At the r²SCAN+rVV10 level, the reaction Si-H* + MoO2Cl2 → Si-MoO2Cl* + HCl (with one of its O inserted into a bond of the surface) on Si(100)-(2×1), with one H on each dimer atom (1.18 nm² cell) (remark: a structure isn't fully relaxed; other bonds change too) shows a length of the new Mo-Si bond in the product of 2.46 Å.